{"formula": "cubic Ta₆GeSi", "sg": "Pm3̄", "case": "+2% biaxial strain in the (001) plane", "xc": "MACE-MPA-0 (machine-learned potential)", "energy relative to the unstrained cell [meV/atom]": 15.26, "mean in-plane stress, positive in tension [GPa]": 6.942}
{"formula": "monoclinic HfTi₃Si₄", "sg": "Pm", "case": "+2.4% biaxial strain in the (001) plane", "xc": "PET-OMat-S (machine-learned potential)", "energy relative to the unstrained cell [meV/atom]": 14.47, "mean in-plane stress, positive in tension [GPa]": 6.072}
{"formula": "trigonal W₂Mo₂SSe₇", "sg": "P3m1", "case": "-2.4% biaxial strain in the (0001) plane", "xc": "PBE+D3(BJ)", "energy relative to the unstrained cell [meV/atom]": 17.61, "mean in-plane stress, positive in tension [GPa]": -6.177}
{"formula": "silicon-XII", "case": "+2% biaxial strain in the (0001) plane, other dimensions held", "xc": "DFT-PBE", "energy relative to the unstrained cell [meV/atom]": 9.310, "mean in-plane stress, positive in tension [GPa]": 3.953}
{"formula": "SnSi3", "sg": "P-4m2", "case": "+2.4% shear strain between [001] and [100]", "xc": "DFT-PBEsol", "energy relative to the unstrained cell [meV/atom]": 2.227, "shear stress [GPa]": 1.325}
{"formula": "SnMgO₂", "case": "two-dimensional crystal, -3% uniaxial strain along a shortest lattice vector", "xc": "DFT-PBE", "energy relative to the unstrained cell [meV/atom]": 3.124, "uniaxial stress, positive in tension [N/m]": -0.822}
{"formula": "rhombohedral GaAlP₂", "sg": "R3m", "case": "+3% biaxial strain in the (11-20) plane, other dimensions held", "xc": "GFN1-xTB (tight binding)", "energy relative to the unstrained cell [meV/atom]": 19.11, "mean in-plane stress, positive in tension [GPa]": 4.336}
{"formula": "trigonal GeSi₅", "sg": "P3m1", "case": "+2% uniaxial strain along [0001], other dimensions held", "xc": "Tersoff (force field)", "energy relative to the unstrained cell [meV/atom]": 4.614, "uniaxial stress, positive in tension [GPa]": 3.574}
{"formula": "zinc blende cadmium selenide", "sg": "F4̄3m", "case": "+1.5% biaxial strain in the (111) plane", "xc": "Stillinger-Weber (force field)", "energy relative to the unstrained cell [meV/atom]": 4.307, "mean in-plane stress, positive in tension [GPa]": 1.630}
{"formula": "W3MoS8", "sg": "Pmm2", "case": "-3.6% biaxial strain in the (010) plane", "xc": "PBE+D3(BJ)", "energy relative to the unstrained cell [meV/atom]": 46.11, "mean in-plane stress, positive in tension [GPa]": -12.32}
{"formula": "B20 CoSi", "sg": "P213", "case": "+4.5% shear strain between [001] and [110]", "xc": "MACE-MPA-0+D3(BJ) (machine-learned potential)", "energy relative to the unstrained cell [meV/atom]": 9.744, "shear stress [GPa]": 6.580}
{"formula": "In4N2PSb", "sg": "Cm", "case": "+2% biaxial strain in the (001) plane, other dimensions held", "xc": "PET-OMat-S (machine-learned potential)", "energy relative to the unstrained cell [meV/atom]": 7.691, "mean in-plane stress, positive in tension [GPa]": 2.570}
{"formula": "orthorhombic InGaP₂", "sg": "Pmn2₁", "case": "-1.5% biaxial strain in the (001) plane", "xc": "MACE-MPA-0 (machine-learned potential)", "energy relative to the unstrained cell [meV/atom]": 3.399, "mean in-plane stress, positive in tension [GPa]": -1.527}
{"formula": "orthorhombic CoAuIn₂", "sg": "Cmmm", "case": "+1% biaxial strain in the (100) plane", "xc": "DFT-PBE", "energy relative to the unstrained cell [meV/atom]": 1.395, "mean in-plane stress, positive in tension [GPa]": 1.173}
{"formula": "orthorhombic tantalum(V) oxide", "sg": "Pbam", "case": "+1.2% biaxial strain in the (010) plane", "xc": "DFT (LDA)", "energy relative to the unstrained cell [meV/atom]": 0.604, "mean in-plane stress, positive in tension [GPa]": 0.726}
{"formula": "cubic boron phosphide", "case": "-3% uniaxial strain along [111]", "xc": "DFT-PBEsol", "energy relative to the unstrained cell [meV/atom]": 13.96, "uniaxial stress, positive in tension [GPa]": -13.05}
{"formula": "MoSSe", "sg": "P-6m2", "case": "+2% biaxial strain in the (0001) plane", "xc": "GFN1-xTB (tight binding)", "remark": "doubtful: it relaxed to a cell whose proportions differ from the given one's by over 8%", "energy relative to the unstrained cell [meV/atom]": 7.818, "mean in-plane stress, positive in tension [GPa]": 3.193}
{"formula": "monoclinic La₄S₅O", "sg": "Cm", "case": "-2.4% biaxial strain in the (001) plane", "xc": "DFT-PBE", "energy relative to the unstrained cell [meV/atom]": 7.867, "mean in-plane stress, positive in tension [GPa]": -2.056}
{"formula": "defect chalcopyrite mercury thiogallate", "sg": "I4̄", "case": "+0.5% biaxial strain in the (001) plane", "xc": "DFT-PBEsol", "energy relative to the unstrained cell [meV/atom]": 0.108, "mean in-plane stress, positive in tension [GPa]": 0.236}
{"formula": "SbSeI", "sg": "Pnma", "case": "-0.5% uniaxial strain along [100]", "xc": "r2SCAN+D3(BJ)", "remark": "doubtful: it includes the strain energy of another functional's geometry", "energy relative to the unstrained cell [meV/atom]": 0.720}
{"formula": "K2ClBr", "sg": "R-3m", "case": "+1.5% biaxial strain in the (0001) plane", "xc": "DFT-PBEsol", "energy relative to the unstrained cell [meV/atom]": 0.581, "mean in-plane stress, positive in tension [GPa]": 0.343}
{"formula": "matlockite-type SrFCl", "sg": "P4/nmm", "case": "+3% uniaxial strain along [100]", "xc": "DFT-PBEsol", "energy relative to the unstrained cell [meV/atom]": 3.339, "uniaxial stress, positive in tension [GPa]": 1.958}
{"formula": "monoclinic SnGe₇Si₄", "sg": "Cm", "case": "-0.75% biaxial strain in the (010) plane", "xc": "PET-OMat-S (machine-learned potential)", "energy relative to the unstrained cell [meV/atom]": 1.282, "mean in-plane stress, positive in tension [GPa]": -1.131}
{"formula": "half-Heusler TaFeSb", "sg": "F-43m", "case": "-1.5% uniaxial strain along [110]", "xc": "DFT-PBE", "energy relative to the unstrained cell [meV/atom]": 2.707, "uniaxial stress, positive in tension [GPa]": -3.237}